Calculated properties

derived from first-order quasi-harmonic phonons in HSE06 (with r²SCAN's k-mesh correction) gives α-PbO2-type SnO2 (Pbcn) a HSE06 mismatch in average coefficient of linear thermal expansion at 300 K against a target of 17 × 10⁻⁶/K of 13.15 ppm/°C.
derived from first-order quasi-harmonic phonons in HSE06 (with r²SCAN's k-mesh correction) predicts that KAlTe2 (I4/mcm) has a HSE06 mismatch in average coefficient of linear thermal expansion at 300 K against a target of 17 × 10⁻⁶/K of 13.21 ppm/°C.
derived from first-order quasi-harmonic phonons in HSE06 (with r²SCAN's k-mesh correction) gives ordered Mg0.5Zn0.5S (P-4m2) a HSE06 mismatch in average coefficient of linear thermal expansion at 300 K against a target of 17 × 10⁻⁶/K of 10.72 ppm/°C.
derived from first-order quasi-harmonic phonons in HSE06 (with r²SCAN's k-mesh correction) gives CaF2 (Fm-3m) a HSE06 mismatch in average coefficient of linear thermal expansion at 300 K against a target of 17 × 10⁻⁶/K of 3.73 ppm/°C.